Calculated properties

[DFT-r2SCAN] Ga₄H₄Na₃Rb (space group Pm, no. 6): formation energy = -0.20 eV/atom
[WC] Heusler Cu₂MnSb (remark: doubtful: it includes the strain energy of another functional's geometry): formation energy = 0.28 eV/atom
[DFT-r2SCAN] Ba₃BiNa₃Sb₂ (space group P6̄2m, no. 189), at a pressure of 3 GPa: hole mass (harmonic mean over directions) = 0.264 m_e
[DFT-PBEsol] Ti3VRu2Si4 (space group Amm2), +3% uniaxial strain along [010], other dimensions held: density of states within about 0.2 eV of the Fermi level = 0.811 states/eV per atom, largest spin moment on one atom = 0.000 μB, energy relative to the unstrained cell = 13.86 meV/atom, uniaxial stress, positive in tension = 10.20 GPa